Mo$_{2}$Er$_{2}$C$_{3}$ in C2/m was studied in DFT (r2SCAN), where its G-modulus equals 112 GPa, its Young's modulus equals 275 GPa, its Poisson's ratio equals 0.23, its mass density equals 9.24 g/cm3, its bulk modulus equals 168 GPa and its universal anisotropy index (5G_V/G$_{R}$ + K$_{V}$/K$_{R}$ − 6) equals 0.31.

Within DFT (r2SCAN), Sn$_{4}$In$_{2}$Ba in Cmmm is found to have a hyperbolic window width of 0.00 eV and an average interband dielectric loss factor ε″ over the 800–2500 nm band of 58.

Within DFT (r2SCAN), HfMgSr$_{2}$S$_{5}$ in Cmc2$_{1}$ is found to have a first-neighbor distance r(Mg–S) of 2.37 angstrom, a first-neighbor distance r(Hf–S) of 2.48 angstrom and a first-neighbor distance r(Sr–S) of 2.92 angstrom.

Ga$_{2}$Mn$_{2}$Ge in C2/m was studied in DFT (r2SCAN), where its principal EFG component V$_{zz}$ at the Mn site equals 2.00 ×10²¹ V/m², its EFG asymmetry (Mn) equals 0.40, its magnitude of the Mn quadrupole coupling constant equals 15.9 MHz, its max. NQR freq. (Mn) equals 4.65 MHz, its principal EFG component V$_{zz}$ at the Ga site equals -7.96 ×10²¹ V/m² and its EFG asymmetry (Ga) equals 0.13.

Rb2Li2GeO4 in P-1 was studied in r2SCAN shifted to the HSE06 gap, where its static index of refraction (electronic only) equals 1.65, its clamped-ion dielectric permittivity ε(∞) equals 2.72, its RI at 589 nm equals 1.67, its double refraction at long wavelengths equals 0.026, its birefringence (λ = 589 nm) equals 0.028 and its Abbe coefficient equals 50.

Ga$_{3}$Cu$_{4}$PtLa$_{2}$ in P-4m2 was studied in DFT (r2SCAN), where its reflectance (λ = 450 nm) equals 51 %, its reflectance (λ = 550 nm) equals 57 %, its reflectance (λ = 633 nm) equals 62 % and its reflectance (λ = 650 nm) equals 62 %.

La4Sb2AsS in P2/m was studied in r2SCAN+rVV10, where its first-neighbor distance r(La–As) equals 3.07 angstrom, its first-neighbor distance r(La–S) equals 3.07 angstrom and its first-neighbor distance r(La–Sb) equals 3.21 angstrom.

Within DFT (r2SCAN), ordered Sr$_{0.5}$Ca$_{0.5}$RhIn$_{2}$ in Amm2 is found to have a C$_{abs}$/V of a small sphere in water (400–700 nm) of 22 μm²/μm³ and a C$_{abs}$/V of a small sphere in water (700–1350 nm) of 5.8 μm²/μm³.

Y$_{3}$Te$_{2}$Se in C2/m was studied in r2SCAN+rVV10, where its worst-axis resistivity scaling figure of merit ρ$_{0}$ × λ equals 56.7 ×10⁻¹⁶ Ω m².

Within DFT (r2SCAN), Co$_{3}$Pr$_{2}$Ge$_{5}$ in Ibam is found to have a Pr 5d PDOS at E$_{F}$ (states/eV/Pr atom) of 0.51, a Co 3d PDOS at E$_{F}$ (states/eV/Co atom) of 0.85, a Ge 4s PDOS at E$_{F}$ (states/eV/Ge atom) of 0.027 and a Ge 4p PDOS at E$_{F}$ (states/eV/Ge atom) of 0.25.

Within DFT (r2SCAN), Pt$_{6}$Mg$_{2}$B in P4/mmm is found to have a g(E$_{F}$) of 0.45 per eV per atom.

NaB$_{2}$F$_{8}$ in C2/m was studied in r2SCAN+rVV10, where its magnitude of the VBM offset between spin channels equals 0.03 eV.

Within hybrid DFT (HSE06), MnZnCa$_{3}$O$_{6}$ in R-3c is found to have a computed direct band gap of 4.33 eV.

IrYRa$_{2}$O$_{6}$ in Fm-3m was studied in DFT (r2SCAN), where its plasma frequency ω$_{p}$ equals 1.50 eV, its root-mean-square Fermi velocity equals 2.02 ×10⁵ m/s, its ρλ equals 48.4 ×10⁻¹⁶ Ω m² and its transport spin polarization equals -100 %.

Si(PO4)(OH) in C2/c was studied in DFT (r2SCAN), where its energy above the ground-state hull equals 16 meV/atom, its cohesive energy E$_{c}$ equals 5.40 eV atom⁻¹ and its mass density equals 3.30 g/cm3.

CsGaHP3O10 in C2 was studied in DFT (r2SCAN), where its average Bader charge of Cs equals 0.93 e, its average Bader charge of Ga equals 2.16 e, its average Bader charge of H equals 0.67 e, its average Bader charge of P equals 3.88 e and its average Bader charge of O equals -1.54 e.

Within DFT (r2SCAN), Fe$_{2}$MgY$_{2}$ in P4/mbm is found to have an average Bader charge of Y of 1.40 e, an average Bader charge of Mg of 1.03 e and an average Bader charge of Fe of -1.91 e.

TlRb$_{3}$Te$_{2}$O$_{8}$ in P-3m1 was studied in DFT (r2SCAN), where its conduction-band effective mass equals 0.66 mₑ.

FeMn$_{3}$As$_{4}$ in P2/m was studied in DFT (r2SCAN), where its magnetic moment per atom equals 1.65 μ_B/atom.

AgCuBa in I-4m2 was studied in DFT (r2SCAN), where its unscreened plasma energy of the conduction electrons equals 3.47 eV, its minimum principal-axis bare plasma energy ħω_p,min equals 3.05 eV, its energy of the lowest plasmon mode equals 7.36 eV, its plasmonic FOM (−Re ε/Im ε) at 633 nm equals 0.73, its solar energy absorption of an opaque layer equals 41 % and its luminous transmittance T$_{lum}$ for a 10 nm thin film equals 41 %.

Within DFT (r2SCAN), Nb$_{2}$CrTe$_{4}$ in C2/m is found to have a density of states at the Fermi energy including spin-orbit interaction of 0.27 per eV per atom.

Within DFT (r2SCAN), BiAgZr$_{6}$ in Fmmm is found to have a B$_{0}$ of 97 GPa.

Within DFT (r2SCAN), CsHS$_{2}$O$_{7}$ in P-1 is found to have a m*$_{h}$,a of 4.8 mₑ.

Al$_{2}$CaSi$_{6}$O$_{16}$ in P1 was studied in DFT (r2SCAN), where its splitting of the top two valence bands equals 0.07 eV.

Ni6GaAl in P4/mmm was studied in DFT (r2SCAN), where its d ln M/d ln V equals 1.04 and its bulk modulus equals 203 GPa.

Ni$_{2}$Ca$_{2}$Ge in Fdd2 was studied in DFT (r2SCAN), where its first-neighbor distance r(Ni–Ge) equals 2.35 angstrom and its first-neighbor distance r(Ca–Ni) equals 2.87 angstrom.

CaAg2Sn2 in I4/mmm was studied in DFT (r2SCAN), where its atomic volume equals 24.5 Å^3/atom.

Within DFT (r2SCAN), ordered Rb$_{0.5}$K$_{0.5}$GaH$_{4}$ in R-3 is found to have a formation energy of -0.25 eV atom⁻¹.

Within DFT (r2SCAN), Y2Cr2Si2C in C2/m is found to have a B$_{0}$ of 105 GPa.

Within r2SCAN shifted to the HSE06 gap with spin–orbit coupling, Cs2RbNp3O12 in R-3m is found to have a computed absorption onset energy minus bandgap of 0.24 eV, an optical absorption edge at 10 μm⁻¹ (direct transitions only) of 3.13 eV, a direct optical absorption coefficient α at λ = 589 nm of 0.00 per μm and a limiting efficiency of a 0.5-micrometre-thick solar cell based on the direct absorption spectrum of 10.4 %.

Within r2SCAN+rVV10 shifted to the HSE06 gap, Na2CdBr2Cl2 in Cmmm is found to have a static index of refraction (electronic only) of 1.76, a clamped-ion dielectric permittivity ε(∞) of 3.10, a RI at 589 nm of 1.79, a double refraction at long wavelengths of 0.036, a birefringence (λ = 589 nm) of 0.042 and an Abbe coefficient of 33.

Within r2SCAN+U, Sr2NiO3Cl in P4/nmm is found to have a g(E$_{F}$) of 0.19 per eV per atom.